Task: estimate the DFT-r2SCAN result for tetragonal Li2NiSi2 (I4_1/amd).
Answer: frequency of the highest optical mode at q = 0 neglecting LO–TO splitting 526 cm⁻¹, frequency of the lowest-lying optical mode 147 cm⁻¹ and rms vibrational wavenumber 325 cm⁻¹

Task: estimate the DFT-HSE06 result for hexagonal ScNbN2 (P6_3/mmc).
Answer: calculated minimum direct band gap 0.42 eV

Task: estimate the r²SCAN, of the electrons alone, at long wavelengths result for NaYSe2 (R-3m).
Answer: birefringence Δn 0.282 and index of refraction (n) 2.326

Q: What does DFT-r2SCAN give for hexagonal Sc2Al3C3N (P6_3/mmc)?
A: The D_calc is 3.53 g/cm^3, the formation energy with respect to competing phases is 15 meV per atom and the cohesive energy of the solid is 6.01 eV/atom.

Task: estimate the DFT-r2SCAN result for FeOsIr4 (P4/mmm).
Answer: formation energy per atom -0.04 eV/atom

Task: estimate the DFT-HSE06 result for RaHI (P4/nmm).
Answer: calculated Eg 3.83 eV

Task: estimate the DFT-r2SCAN result for triclinic Hg8Sb3O4F15 (P-1) (gap: G0W0, wavelength: 589, thickness: 500).
Answer: calculated EP at the smallest direct gap 0.41 eV

Q: What does DFT-r2SCAN give for KSbO3 (R-3) (remark: without LO-TO splitting)?
A: The highest Γ-point phonon frequency is 656 cm⁻¹.

Q: What does r²SCAN+rVV10 give for Tl2HgGeS4 (I-42m)?
A: The electron DOS mass is 0.62 m0, the smallest principal value of the conduction-band effective mass tensor is 0.37 m0, the maximum directional electron effective mass is 0.83 m0, the interband spacing to the next-higher band at the electron band edge is 1.31 eV, the hole density-of-states effective mass is 1.03 m0 and the mh* along the lightest direction is 0.58 m0.

Task: estimate the r²SCAN+rVV10 result for tetragonal Na3Al(PO4)2 (P-4c2).
Answer: magnetization M 0.00 Bohr magnetons per atom

Q: What does r²SCAN+rVV10 give for orthorhombic CsAg2PS4 (Ama2)?
A: The formation energy per atom is -0.58 eV/atom.

Task: estimate the r²SCAN+U result for rhombohedral LiMnIO6 (R3).
Answer: magnetization M 0.33 Bohr magnetons per atom

Q: What does vdW-DF3-opt2 give for tetragonal NaLiO (P4/nmm)?
A: The D_calc is 2.53 g/cm^3 and the formation energy with respect to competing phases is 13 meV per atom.

Task: estimate the r²SCAN+U result for rhombohedral Mn2FeSbO6 (R3).
Answer: D_calc 5.58 g/cm^3 and formation energy with respect to competing phases -22 meV per atom
As measured, Mn2FeSbO6 (ilmenite type, R-3) has a density of 5.63 g/cm³.

Task: estimate the DFT-r2SCAN result for orthorhombic GdRuAl (Cmcm).
Answer: volume per atom 18.6 A^3/atom

Task: estimate the DFT-PBE result for HfZr2Ti (P-6m2).
Answer: magnetization M 0.00 Bohr magnetons per atom

Q: What does DFT-r2SCAN give for monoclinic Ba2FeIO6 (Cm)?
A: The largest atom-resolved magnetic moment is 3.58 μB, the magnetization is 0.00 T and the FM stabilisation energy against the most favourable competing order is -99.7 meV per magnetic atom.

Task: estimate the r²SCAN+rVV10 result for orthorhombic H2O (Cmcm).
Answer: D_calc 1.45 g/cm^3 and cohesive energy of the solid 3.51 eV/atom
Experiment gives H2O (ice, P63/mmc) a density of 916.7 kg/m³, or 0.9167 g/cm³ (273 K) and a cohesive energy of 3.3761 eV per atom (270 K, enthalpy of atomisation from thermochemical data).

Q: What does DFT-r2SCAN give for orthorhombic OsP (Pnma)?
A: The D_calc is 13.06 g/cm^3, the cohesive energy of the solid is 5.99 eV/atom and the electronic density of states at the Fermi level N(EF) is 0.133 per eV per atom.

Q: What does DFT-HSE06 give for hexagonal KGe2H (P6_3mc)?
A: The calculated minimum direct band gap is 1.25 eV.

Task: estimate the DFT-HSE06 result for orthorhombic PbGeS3 (Pnma).
Answer: calculated Eg 1.11 eV
Measurements on PbGeS3 (monoclinic, P21/c) find a band gap of 2.57 eV.

Task: estimate the r²SCAN+rVV10 result for kesterite-type Cu2ZnGeS4.
Answer: ε(0) 10.3

Q: What does PBEsol, harmonic give for TaNbSn (Cmcm) (element: Sn)?
A: The PBEsol rms displacement of Sn along one axis at 298 K is 0.067 Å.

Task: estimate the a calculation of effective masses (r²SCAN on HSE06's structure, without spin-orbit coupling) result for double perovskite Ba2MgTeO6.
Answer: mh* along the lightest direction 2.13 m0, maximum eigenvalue of the hole effective-mass tensor 2.13 m0, VB1–VB2 splitting at the VBM 0.00 eV, minimum CB to CB+1 separation ΔE_min around the CBM 2.61 eV, minimum energy spacing between the highest and second-highest valence bands near the band edge 0.00 eV and splitting between the spin-up and spin-down conduction band minima 0.00 eV